DFT results

Calculations on Au₂CaSi₂ (#139) with r²SCAN (remark: doubtful) yield a lowest optical phonon at the zone centre (negative if imaginary) of 45.58 cm⁻¹. With GGA-PBEsol, we obtain for Zn₂Pt₂Ba (#139) (shear strain of +2.25% between the [100] and [001] directions) a lowest optical phonon at the zone centre (negative if imaginary) of 60.43 cm⁻¹. Calculations on MgAs₂O₆ (#162) (uniaxial strain ∥ [112̄0]: -2.4%) with AM05 yield a lowest optical phonon at the zone centre (negative if imaginary) of 194.0 cm⁻¹. With r²SCAN, we obtain for Ga₄InP₂As₃ (#160) (biaxially strained by +2.4% in the (0001) plane, cell otherwise fixed) a lowest optical phonon at the zone centre (negative if imaginary) of 44.18 cm⁻¹. Calculations on Sr₂LiPO (#123) with PBEsol+D3(BJ) yield a lowest optical phonon at the zone centre (negative if imaginary) of 71.34 cm⁻¹. Calculations on chalcostibite CuSbS2 (Pnma) with SevenNet-0+D3(BJ) (machine-learned potential) yield a lowest optical phonon at the zone centre (negative if imaginary) of 27.25 cm⁻¹. With r²SCAN, we obtain for Cd₂Cs₂SPo₂ (#12) (+3% [001] uniaxial strain, lateral dimensions fixed) a lowest optical phonon at the zone centre (negative if imaginary) of 31.29 cm⁻¹. Calculations on RhPSe (P213) with GGA-PBEsol yield a lowest optical phonon at the zone centre (negative if imaginary) of 141.1 cm⁻¹. With HSE, we obtain for InTi₂C (#194) (-2.25% [0001] uniaxial strain, lateral dimensions fixed) a lowest optical phonon at the zone centre (negative if imaginary) of 73.81 cm⁻¹. Calculations on HgPb₄STe₄ (#160) with PET-OMAD-S (machine-learned potential) yield a lowest optical phonon at the zone centre (negative if imaginary) of 28.44 cm⁻¹. With HSE, we obtain for LaGaSiN (P4/nmm) a lowest optical phonon at the zone centre (negative if imaginary) of 66.82 cm⁻¹. Calculations on IrRbSe₂ (#166) (same cell size and shape as KIrSe₂) with GGA-PBEsol yield a lowest optical phonon at the zone centre (negative if imaginary) of 85.59 cm⁻¹. Calculations on monoclinic HfO2 (P21/c) with GGA-PBEsol yield a lowest optical phonon at the zone centre (negative if imaginary) of 118.3 cm⁻¹, a mean lattice thermal conductivity at 300 K of 12.64 W/(m K) and a mean lattice thermal conductivity at 300 K with a single isotope of each element of 12.69 W/(m K). As measured, it has a thermal conductivity of 1.14 W/(m K) (monoclinic). With GGA-PBEsol, we obtain for In₄ZnP₄S (#160) a lowest optical phonon at the zone centre (negative if imaginary) of 37.53 cm⁻¹, a mean lattice thermal conductivity at 300 K of 11.32 W/(m K), a lattice thermal conductivity across the c axis at 300 K of 11.31 W/(m K) and a mean lattice thermal conductivity at 300 K with a single isotope of each element of 11.41 W/(m K). Calculations on alpha-Pt₂Si (uniaxial strain ∥ [001]: +2%) with HSE yield a lowest optical phonon at the zone centre (negative if imaginary) of 126.9 cm⁻¹. Calculations on alpha-Si₃N₄ (shear strain of +4.5% between the [0001] and [112̄0] directions) with GGA-PBEsol yield a lowest optical phonon at the zone centre (negative if imaginary) of 189.6 cm⁻¹, a mean electronic relative permittivity of 4.346 and a long-wavelength refractive index (mean over directions) of 2.085. When unstrained Si3N4 (amorphous) is measured, the electronic permittivity is 4.2. When unstrained Si3N4 (α, P31c) is measured, the refractive index is 2.1 (single crystal). With r²SCAN, we obtain for Ga₃CuP₂S₂ (#115) a lowest optical phonon at the zone centre (negative if imaginary) of 74.85 cm⁻¹, a mean lattice thermal conductivity at 300 K of 14.65 W/(m K), a lattice thermal conductivity across the c axis at 300 K of 16.64 W/(m K), a lattice thermal conductivity along the c axis at 300 K of 10.66 W/(m K) and a mean lattice thermal conductivity at 300 K with a single isotope of each element of 14.90 W/(m K). With r²SCAN, we obtain for PdKRbBr₄ (#47) a lowest optical phonon at the zone centre (negative if imaginary) of 50.60 cm⁻¹. Calculations on PtSnO₄ (#65) with GGA-PBEsol yield a lowest optical phonon at the zone centre (negative if imaginary) of -91.01 cm⁻¹. Calculations on Au3Li (P4/mmm) with GGA-PBEsol yield a lowest optical phonon at the zone centre (negative if imaginary) of 48.37 cm⁻¹, a resistivity from phonons at 300 K (in the basal plane) of 3.261 μΩ cm, a resistivity from phonons at 300 K (along c) of 8.150 μΩ cm, an electron-phonon coupling constant λ of 0.247 and an electrons' mean free path at 300 K of 25.48 nm. Calculations on ZnO (#186) (biaxial ε∥ = -0.5%, (112̄0) plane) with r²SCAN yield a lowest optical phonon at the zone centre (negative if imaginary) of 30.11 cm⁻¹. Calculations on Rh10SnPb (C2/m) (+2% uniaxial strain along [100], other dimensions held) with PET-OMat-S (machine-learned potential) yield a lowest optical phonon at the zone centre (negative if imaginary) of 69.75 cm⁻¹. With HSE, we obtain for Zr₆CSb (#148) a lowest optical phonon at the zone centre (negative if imaginary) of 63.53 cm⁻¹. With MACE-MPA-0 (machine-learned potential), we obtain for HfTi2Ag2NiAl3 (Amm2) a lowest optical phonon at the zone centre (negative if imaginary) of 86.55 cm⁻¹. With GGA-PBEsol, we obtain for Sn₂CsF₅ (#139) a lowest optical phonon at the zone centre (negative if imaginary) of -120.8 cm⁻¹, a mean electronic relative permittivity of 3.702, a long-wavelength refractive index (mean over directions) of 1.924 and a birefringence (extraordinary less ordinary index) of -0.152. With r2SCAN+D3(BJ), we obtain for Mo₃SnS₂Se₆ (#156) a lowest optical phonon at the zone centre (negative if imaginary) of 14.68 cm⁻¹. With LDA, we obtain for SnGe (#156) a lowest optical phonon at the zone centre (negative if imaginary) of 38.63 cm⁻¹. Calculations on AlGa2NAs2 (Imm2) with GGA-PBEsol yield a lowest optical phonon at the zone centre (negative if imaginary) of 63.24 cm⁻¹. With HSE, we obtain for InAlO3 (P63/mmc) (at 3 GPa) a lowest optical phonon at the zone centre (negative if imaginary) of 97.50 cm⁻¹. With r²SCAN, we obtain for Hg₆S₂Te₃Se (#1) a lowest optical phonon at the zone centre (negative if imaginary) of 19.31 cm⁻¹. With r²SCAN, we obtain for GaFe₅ (#65) (biaxial ε∥ = +0.8%, (001) plane) a lowest optical phonon at the zone centre (negative if imaginary) of 99.60 cm⁻¹. With Stillinger-Weber (force field), we obtain for Hg₂Zn₃Te₅ (#160) a lowest optical phonon at the zone centre (negative if imaginary) of 23.59 cm⁻¹.